r²SCAN gives Li2La2Ti3O10 [I4/mmm] a mean Bader charge (Li) of 0.90 e, a mean Bader charge (La) of 2.18 e, a mean Bader charge (Ti) of 2.32 e and a mean Bader charge (O) of -1.31 e. r²SCAN predicts that Ag6Al5 [Cm, monoclinic] has a nearest neighbours (Ag–Al) of 2.71 Å. r²SCAN+rVV10 gives CrPS4 [P-1, triclinic] an electrons per atom (filled shells, Cr 3d) of 4.7, a band centre from the valence band top (filled shells, Cr 3d) of -2.08 eV, an electrons per atom (filled shells, P 3p) of 2.8, an electrons per atom (filled shells, S 3p) of 4.5 and a band centre from the valence band top (filled shells, S 3p) of -2.94 eV. r²SCAN gives Y6RhZn5 [Cmmm, orthorhombic] an elastic constant (C11) of 129 GPa, an elastic constant (C12) of 34.8 GPa, an elastic constant (C13) of 52.5 GPa, an elastic constant (C22) of 130 GPa, an elastic constant (C23) of 51.6 GPa and an elastic constant (C33) of 110 GPa. r²SCAN+rVV10 predicts that K2HgS2 [Pbcm, orthorhombic] has a nearest neighbours (Hg–S) of 2.33 Å and a nearest neighbours (K–S) of 3.07 Å. r²SCAN+U gives CuCoCrO4 [P4_122, tetragonal] a calculated least direct gap of 0.30 eV. r²SCAN predicts that ZrPt6Ga [P4/mmm, tetragonal] has a states at the Fermi level of 0.50 per eV per atom. r²SCAN predicts that LaMg4Ir2 [P42/mnm] has a states at Fermi level with spin-orbit coupling of 0.34 per eV per atom and a cohesive energy with spin-orbit coupling of 3.77 eV/atom. r²SCAN predicts that ZrIrPdCu [Pmmm, orthorhombic] has a shear modulus of 86.5 GPa, a Young's modulus of 227 GPa, a Poisson ratio of 0.31, a density of 12.4 g/cm³, a hydrostatic bulk modulus of 199 GPa and a universal anisotropy index of 0.48. r²SCAN predicts that Lu2O2Se [P-3m1, trigonal] has an electron density of states mass of 0.49 m_e, an effective density of conduction states at 300 K of 8.7e+18 per cm³, a distance to the next conduction band of 1.82 eV, a hole mass of 0.72 m_e, a hole density of states mass of 2.0 m_e and an effective density of valence states at 300 K of 7.3e+19 per cm³. r²SCAN+rVV10 predicts that Pb(XeF2)3(PF6)2 [C2/m] has a nearest neighbours (P–F) of 1.59 Å, a nearest neighbours (Xe–F) of 2.00 Å and a nearest neighbours (Pb–F) of 2.45 Å. r²SCAN+U predicts that Bi2MnIrO8 [Cmmm, orthorhombic] has a mean Bader basin volume (Bi) of 14.5 Å³, a mean Bader basin volume (Mn) of 8.9 Å³, a mean Bader basin volume (Ir) of 12.0 Å³ and a mean Bader basin volume (O) of 12.8 Å³. r²SCAN predicts that La4PdGe2 [I-42d, tetragonal] has an interband ε2 (0.5 eV) of 33, an interband ε2 (0.75 eV) of 23, an interband ε2 (1 eV) of 23, an interband ε2 (1.25 eV) of 24, an interband ε2 (1.5 eV) of 22 and an interband ε2 (2 eV) of 20. r²SCAN predicts that CsGa3(SeO3)2F6 [P6_3mc, hexagonal] has a field gradient Vzz (Cs) of 0.91 ×10²¹ V/m², a field gradient's asymmetry (Cs) of 0.00, a quadrupole coupling size (Cs) of 0.076 MHz, a highest NQR line (Cs) of 0.016 MHz, a field gradient Vzz (Ga) of -7.68 ×10²¹ V/m² and a field gradient's asymmetry (Ga) of 0.00. r²SCAN predicts that Ca3AuO [Pm-3m, cubic] (remark: metallic, and in good metals electrons carry most of the heat) has a bulk over shear modulus of 1.87, a longitudinal sound speed of 4.52 km/s, a transverse sound speed of 2.52 km/s, a mean sound speed of 2.81 km/s, a Debye temperature of 302 K and a minimum lattice thermal conductivity of 0.69 W/(m K). r²SCAN+U gives La3MoO7 [Pmn2_1, orthorhombic] an electron effective mass of 5.20 m_e.